DFT results

With r²SCAN, we obtain for C3Ga2Zr5 (space group R-3m, no. 166) a real part of the dielectric function at 633 nm of 3.8 and an Im(ε) at 633 nm of 19.
With r²SCAN+rVV10, we obtain for OPb (space group I4/m, no. 87) an effective mass of electrons of 0.39 m0.
With r²SCAN, we obtain for Sc2Mg3Al3 (space group Pm) an interband imaginary permittivity ε″ at 3 eV of 15 and an interband imaginary permittivity ε″ at 5 eV of 7.5.
With HSE06, we obtain for Ba3Cu3InO12Sc3 (space group I222, no. 23) a largest magnitude of the magnetisation integrated over one Cu-centred atomic sphere of 0.68 Bohr magnetons and a largest magnitude of the magnetisation integrated over one O-centred atomic sphere of 0.17 Bohr magnetons.
With r²SCAN+U, we obtain for K2CoCl4F2 (space group C2/m) an abs(CQ) for Co of 147 MHz, a frequency of the uppermost Co NQR line of 31.1 MHz, a Vzz(Cl) of 23.5 ×10²¹ V/m², an EFG asymmetry parameter η at the Cl site of 0.04, an abs(CQ) for Cl of 46.5 MHz and a frequency of the uppermost Cl NQR line of 23.2 MHz.
With r²SCAN, we obtain for Ba2InZn2 (space group C2/m, no. 12) a color coordinate L* of 77, an a* value of -1, a colour coordinate b* of -1 and a metric chroma C*ab of 1.
With r²SCAN, we obtain for ScTiGe4 (space group Amm2) a Vzz(Sc) of 1.06 ×10²¹ V/m², an EFG asymmetry parameter η at the Sc site of 0.47, an abs(CQ) for Sc of 5.63 MHz, a frequency of the uppermost Sc NQR line of 1.18 MHz, a Vzz(Ti) of 0.91 ×10²¹ V/m² and an EFG asymmetry parameter η at the Ti site of 0.73.
With r²SCAN, we obtain for FeMgSn2 (space group Cmcm, no. 63) a mean Bader charge on magnesium atoms of 1.53 e, a mean Bader charge on iron atoms of -0.63 e and a mean Bader charge on tin atoms of -0.45 e.
Calculations on CaCeO8Pa2 (space group I-4m2, no. 119) with r²SCAN shifted to the HSE06 gap yield a direct absorption edge (α = 1 μm⁻¹) of 3.78 eV, a calculated absorption onset relative to the band gap of 0.25 eV, a direct absorption edge (α = 10 μm⁻¹) of 3.95 eV, an optical absorption coefficient for vertical transitions at a wavelength of 589 nm of 0.00 per μm and a maximum theoretical PV efficiency for a 0.5-micrometer-thick absorber (direct absorption only) of 0.4 %.
Calculations on Pd9Pt2Sb (space group P4/mmm) with r²SCAN yield a ΔEf of -0.15 eV atom⁻¹.
With r²SCAN+rVV10, we obtain for C6H21BN3P (space group Cc, no. 9) a first-order pressure coefficient of the electronic gap of 283 meV/GPa, a calculated volumetric deformation potential of the energy gap of -2.86 eV, a calculated hydrostatic deformation potential of the lowest direct gap (dE/d ln V) of -3.04 eV and a bulk modulus of 10.1 GPa.
Calculations on Ni2NpS4Tl2 (space group C2/m, no. 12) with r²SCAN yield an effective mass of electrons of 2.90 m0.
With r²SCAN+U+rVV10, we obtain for Cd2I6Mn (space group P-31m, no. 162) a calculated minimum vertical gap between the valence and conduction bands of 2.73 eV and a calculated Eg (with SOC) of 2.46 eV.
Calculations on CeCl8MnNa2 (space group P2/m, no. 10) with HSE06 yield a calculated minimum vertical gap between the valence and conduction bands of 1.53 eV.
With r²SCAN+rVV10, we obtain for La3SbTe2 (space group P-3m1, no. 164) a color coordinate L* of 58, an a* value of 1, a colour coordinate b* of -4 and a metric chroma C*ab of 4.
With r²SCAN, we obtain for Be2Ir (space group Cmcm, no. 63) a Be–Be nearest-neighbor distance of 2.33 Å and a first-neighbor distance r(Ir–Be) of 2.35 Å.